Relaxed structures from a DFT study of the etch step (*N)2(*NH)SiH + HCl(g) → (*N)2SiHCl···*NH2 (HCl adding across the Si-N back bond (to *NH)) on β-Si3N4(0001) with 6.0 Si-H and 6.0 NH per nm²

They can include metastable forms, forms that only their symmetry keeps from distorting, and reference structures, such as a clean host or a free molecule. Many lattices were held, and may come from another functional. Learned potentials proposed many of the starting structures, and made any amorphous part.

A slab (1 Cl, 37 H, 60 N and 45 Si atoms), relaxed in r2SCAN+rVV10 with the first 60 atoms held:
143
Lattice="13.1581 0 0 -6.5791 11.3953 0 0 0 22.5" pbc="T T F"
H 10.907 0.976 6
H 6.859 1.361 6
H 1.971 1.461 6
H 4.328 4.775 6
H 0.28 5.159 6
H 8.55 5.26 6
H -2.251 8.573 6
H 6.859 8.958 6
H 1.971 9.058 6
H 4.546 1.866 6.36
H -0.657 2.727 6.36
H 9.269 3.005 6.359
H -2.033 5.664 6.36
H 5.922 6.525 6.36
H 2.689 6.803 6.359
H 4.546 9.463 6.36
H -0.657 10.323 6.36
H -3.89 10.602 6.359
N 8.772 0 7.197
Si 10.487 0.212 7.197
Si 7.731 1.379 7.197
Si 1.52 2.207 7.197
N -0.203 2.392 7.197
N 4.609 2.426 7.197
N 8.752 2.779 7.197
N 2.193 3.798 7.197
Si 3.908 4.011 7.197
Si 1.152 5.177 7.197
Si 8.099 6.006 7.197
N -1.97 6.225 7.197
N 6.376 6.191 7.197
N 2.173 6.577 7.197
N -4.386 7.597 7.197
Si -2.672 7.809 7.197
Si 7.731 8.975 7.197
Si 1.52 9.804 7.197
N -0.203 9.989 7.197
N 4.609 10.023 7.197
N -4.406 10.375 7.197
N 4.386 0 8.649
N 10.985 1.02 8.649
N 1.97 1.372 8.649
N 6.783 1.406 8.649
Si 5.059 1.591 8.649
Si -1.152 2.42 8.649
Si 9.251 3.586 8.649
N -2.193 3.799 8.649
N 4.406 4.818 8.649
N 0.203 5.205 8.649
N 8.549 5.171 8.649
Si -1.52 5.389 8.649
Si 5.427 6.218 8.649
Si 2.672 7.384 8.649
N 4.386 7.597 8.649
N -2.173 8.617 8.649
N 1.97 8.969 8.649
N 6.782 9.003 8.649
Si 5.059 9.188 8.649
Si -1.152 10.017 8.649
Si -3.908 11.183 8.649
N 8.77 0.006 10.115
Si 10.486 0.196 10.09
Si 7.736 1.394 10.1
Si 1.517 2.211 10.089
N -0.212 2.391 10.104
N 4.608 2.41 10.105
N 8.762 2.792 10.102
N 2.193 3.796 10.109
Si 3.91 4.001 10.092
Si 1.158 5.182 10.099
Si 8.09 6.007 10.098
N -1.955 6.215 10.1
N 6.362 6.189 10.1
N 2.176 6.59 10.105
N -4.385 7.595 10.107
Si -2.669 7.797 10.097
Si 7.741 8.978 10.093
Si 1.506 9.812 10.094
N -0.221 9.992 10.105
N 4.617 10.012 10.1
N -4.402 10.391 10.103
N 10.982 1.004 11.539
N 1.967 1.385 11.538
N 6.791 1.408 11.546
Si -1.205 2.414 11.516
N 4.374 4.829 11.527
N 0.211 5.155 11.545
N 8.557 5.186 11.535
N -2.2 8.611 11.539
N 1.984 8.996 11.53
N 6.796 8.987 11.53
Si 5.074 1.59 11.572
Si 9.238 3.603 11.575
N -2.189 3.8 11.626
Si -1.508 5.396 11.572
Si 5.421 6.207 11.564
Si 2.674 7.414 11.557
Si 5.083 9.186 11.561
Si -1.168 9.992 11.57
Si -3.915 11.186 11.571
N 4.393 7.602 11.657
N -2.196 11.393 11.678
N 4.548 2.488 12.944
N 6.43 6.166 12.946
N 2.143 6.566 12.943
N 4.604 10.082 12.943
Si 10.447 0.234 13.013
Si 7.715 1.378 13.021
Si 1.639 2.222 13.004
N -0.186 2.284 13.031
N 8.75 2.734 12.961
Si 3.882 4.072 13.001
Si 1.111 5.212 13.029
Si 8.139 5.983 13.025
N -1.98 6.262 12.96
Si -2.674 7.818 13.018
Si 7.705 8.93 13.007
Si 1.546 9.792 13.007
N -0.156 9.95 12.952
N -4.476 10.346 12.96
N 2.164 3.83 13.135
N 8.775 7.59 13.151
N 2.174 11.393 13.154
H -0.427 1.36 13.409
H 4.662 1.999 13.824
H -0.671 2.922 13.786
H 9.343 2.95 13.774
H -2.036 5.649 13.786
H 5.967 6.452 13.801
H 2.531 6.901 13.816
H 4.593 9.537 13.796
H -0.617 10.23 13.809
H -3.913 10.523 13.785
H 10.957 0.996 14.167
H 1.988 1.402 14.174
H 6.784 1.391 14.17
H 4.348 4.834 14.174
H 0.231 5.244 14.2
H 8.563 5.182 14.181
H -2.212 8.626 14.167
H 6.779 8.948 14.16
H 1.997 8.996 14.168
Cl -1.91 3.685 15.032

A slab (1 Cl, 37 H, 60 N and 45 Si atoms), relaxed in r2SCAN+rVV10 with the first 60 atoms held:
143
Lattice="13.1581 0 0 -6.5791 11.3953 0 0 0 22.5" pbc="T T F"
H 10.907 0.976 6
H 6.859 1.361 6
H 1.971 1.461 6
H 4.328 4.775 6
H 0.28 5.159 6
H 8.55 5.26 6
H -2.251 8.573 6
H 6.859 8.958 6
H 1.971 9.058 6
H 4.546 1.866 6.36
H -0.657 2.727 6.36
H 9.269 3.005 6.359
H -2.033 5.664 6.36
H 5.922 6.525 6.36
H 2.689 6.803 6.359
H 4.546 9.463 6.36
H -0.657 10.323 6.36
H -3.89 10.602 6.359
N 8.772 0 7.197
Si 10.487 0.212 7.197
Si 7.731 1.379 7.197
Si 1.52 2.207 7.197
N -0.203 2.392 7.197
N 4.609 2.426 7.197
N 8.752 2.779 7.197
N 2.193 3.798 7.197
Si 3.908 4.011 7.197
Si 1.152 5.177 7.197
Si 8.099 6.006 7.197
N -1.97 6.225 7.197
N 6.376 6.191 7.197
N 2.173 6.577 7.197
N -4.386 7.597 7.197
Si -2.672 7.809 7.197
Si 7.731 8.975 7.197
Si 1.52 9.804 7.197
N -0.203 9.989 7.197
N 4.609 10.023 7.197
N -4.406 10.375 7.197
N 4.386 0 8.649
N 10.985 1.02 8.649
N 1.97 1.372 8.649
N 6.783 1.406 8.649
Si 5.059 1.591 8.649
Si -1.152 2.42 8.649
Si 9.251 3.586 8.649
N -2.193 3.799 8.649
N 4.406 4.818 8.649
N 0.203 5.205 8.649
N 8.549 5.171 8.649
Si -1.52 5.389 8.649
Si 5.427 6.218 8.649
Si 2.672 7.384 8.649
N 4.386 7.597 8.649
N -2.173 8.617 8.649
N 1.97 8.969 8.649
N 6.782 9.003 8.649
Si 5.059 9.188 8.649
Si -1.152 10.017 8.649
Si -3.908 11.183 8.649
N 8.773 0 10.111
Si 10.489 0.201 10.091
Si 7.739 1.385 10.094
Si 1.508 2.21 10.094
N -0.22 2.39 10.101
N 4.615 2.412 10.103
N 8.762 2.789 10.104
N 2.192 3.798 10.109
Si 3.908 3.999 10.093
Si 1.16 5.185 10.094
Si 8.089 6.01 10.093
N -1.963 6.212 10.102
N 6.361 6.191 10.103
N 2.182 6.59 10.102
N -4.385 7.597 10.109
Si -2.669 7.798 10.094
Si 7.741 8.982 10.093
Si 1.508 9.808 10.093
N -0.219 9.989 10.103
N 4.618 10.011 10.103
N -4.398 10.389 10.103
N 10.968 1.021 11.533
N 1.973 1.388 11.535
N 6.791 1.38 11.532
N 4.383 4.819 11.532
N 0.213 5.191 11.533
N 8.562 5.191 11.532
N -2.193 8.614 11.535
N 1.981 8.988 11.533
N 6.794 8.983 11.532
Si 5.076 1.589 11.567
Si -1.158 2.411 11.568
Si 9.244 3.604 11.567
Si -1.503 5.391 11.567
Si 5.417 6.202 11.566
Si 2.664 7.401 11.566
Si 5.08 9.183 11.563
Si -1.164 10.001 11.567
Si -3.919 11.198 11.569
N 4.383 0 11.68
N -2.191 3.8 11.672
N 4.386 7.597 11.677
N 8.7 2.745 12.949
N 6.433 6.163 12.948
N 4.602 10.083 12.948
Si 10.465 0.238 12.985
Si 7.7 1.356 13.007
Si 1.557 2.201 13.007
N -0.15 2.381 12.958
N 4.603 2.491 12.95
Si 3.895 4.051 13.006
Si 1.123 5.154 13.007
Si 8.139 5.997 13.006
N -1.98 6.282 12.955
N 2.124 6.544 12.951
Si -2.682 7.844 13.01
Si 7.701 8.944 13.007
Si 1.555 9.791 13.007
N -0.148 9.962 12.952
N -4.462 10.339 12.953
N 8.769 0.001 13.157
N 2.191 3.802 13.157
N -4.386 7.597 13.158
H -0.557 2.875 13.746
H 4.546 1.933 13.794
H 9.078 3.094 13.822
H -2.056 5.709 13.789
H 5.974 6.467 13.798
H 2.631 6.778 13.796
H 4.535 9.523 13.789
H -0.607 10.27 13.801
H -3.959 10.576 13.799
H 10.962 0.997 14.17
H 2.009 1.399 14.165
H 6.792 1.374 14.173
H 4.368 4.838 14.166
H 0.207 5.168 14.166
H 8.578 5.195 14.167
H -2.211 8.634 14.168
H 2.003 8.997 14.17
H 6.781 8.96 14.166
H 10.892 2.209 15.061
Cl 10.892 3.341 15.719

A slab (1 Cl, 37 H, 60 N and 45 Si atoms), relaxed in r2SCAN+rVV10 with the first 60 atoms held:
143
Lattice="13.1581 0 0 -6.5791 11.3953 0 0 0 22.5" pbc="T T F"
H 10.907 0.976 6
H 6.859 1.361 6
H 1.971 1.461 6
H 4.328 4.775 6
H 0.28 5.159 6
H 8.55 5.26 6
H -2.251 8.573 6
H 6.859 8.958 6
H 1.971 9.058 6
H 4.546 1.866 6.36
H -0.657 2.727 6.36
H 9.269 3.005 6.359
H -2.033 5.664 6.36
H 5.922 6.525 6.36
H 2.689 6.803 6.359
H 4.546 9.463 6.36
H -0.657 10.323 6.36
H -3.89 10.602 6.359
N 8.772 0 7.197
Si 10.487 0.212 7.197
Si 7.731 1.379 7.197
Si 1.52 2.207 7.197
N -0.203 2.392 7.197
N 4.609 2.426 7.197
N 8.752 2.779 7.197
N 2.193 3.798 7.197
Si 3.908 4.011 7.197
Si 1.152 5.177 7.197
Si 8.099 6.006 7.197
N -1.97 6.225 7.197
N 6.376 6.191 7.197
N 2.173 6.577 7.197
N -4.386 7.597 7.197
Si -2.672 7.809 7.197
Si 7.731 8.975 7.197
Si 1.52 9.804 7.197
N -0.203 9.989 7.197
N 4.609 10.023 7.197
N -4.406 10.375 7.197
N 4.386 0 8.649
N 10.985 1.02 8.649
N 1.97 1.372 8.649
N 6.783 1.406 8.649
Si 5.059 1.591 8.649
Si -1.152 2.42 8.649
Si 9.251 3.586 8.649
N -2.193 3.799 8.649
N 4.406 4.818 8.649
N 0.203 5.205 8.649
N 8.549 5.171 8.649
Si -1.52 5.389 8.649
Si 5.427 6.218 8.649
Si 2.672 7.384 8.649
N 4.386 7.597 8.649
N -2.173 8.617 8.649
N 1.97 8.969 8.649
N 6.782 9.003 8.649
Si 5.059 9.188 8.649
Si -1.152 10.017 8.649
Si -3.908 11.183 8.649
N 8.771 0 10.109
Si 10.487 0.202 10.091
Si 7.738 1.385 10.094
Si 1.511 2.213 10.091
N -0.217 2.392 10.103
N 4.615 2.413 10.103
N 8.76 2.79 10.102
N 2.194 3.799 10.108
Si 3.91 4.001 10.094
Si 1.162 5.184 10.094
Si 8.089 6.009 10.093
N -1.963 6.211 10.104
N 6.361 6.192 10.103
N 2.183 6.59 10.104
N -4.385 7.596 10.108
Si -2.67 7.797 10.093
Si 7.74 8.981 10.091
Si 1.509 9.809 10.094
N -0.22 9.989 10.104
N 4.617 10.011 10.104
N -4.399 10.388 10.104
N 10.961 1.023 11.528
N 1.986 1.393 11.528
N 6.788 1.383 11.531
N 4.385 4.825 11.531
N 0.214 5.183 11.532
N 8.565 5.186 11.53
N -2.198 8.619 11.533
N 1.985 8.989 11.533
N 6.792 8.978 11.526
Si 5.072 1.589 11.569
Si -1.157 2.401 11.569
Si 9.245 3.598 11.567
Si -1.501 5.386 11.567
Si 5.42 6.208 11.568
Si 2.665 7.402 11.568
Si 5.079 9.193 11.57
Si -1.164 10.002 11.568
Si -3.924 11.197 11.572
N -2.189 3.795 11.683
N 4.387 7.603 11.687
N -2.2 11.393 11.688
N 4.604 2.495 12.95
N 8.697 2.738 12.949
N 6.439 6.163 12.949
Si 10.465 0.264 13.001
Si 7.697 1.346 13.005
Si 1.574 2.203 13.001
N -0.138 2.343 12.956
Si 3.899 4.057 13.005
Si 1.122 5.152 13.006
Si 8.144 5.99 13.005
N -1.967 6.288 12.952
N 2.117 6.547 12.952
Si -2.676 7.846 13.007
Si 7.698 8.926 12.999
Si 1.555 9.79 13.006
N -0.149 9.955 12.953
N 4.633 10.11 12.961
N -4.494 10.349 12.961
N 2.195 3.807 13.149
N -4.378 7.591 13.152
N 2.188 11.391 13.151
H 4.557 1.943 13.798
H -0.589 2.671 13.802
H 9.199 2.973 13.796
H -2.005 5.736 13.801
H 5.984 6.477 13.797
H 2.617 6.786 13.8
H 4.544 9.544 13.799
H -0.606 10.267 13.801
H -3.966 10.559 13.801
H 6.769 8.913 14.145
H 10.918 1.07 14.152
H 2.04 1.407 14.154
H 6.783 1.36 14.167
H 4.368 4.842 14.167
H 0.207 5.16 14.168
H 8.588 5.189 14.166
H -2.212 8.636 14.167
H 2.007 8.993 14.167
H 6.573 11.258 14.66
Cl 6.577 11.344 15.945
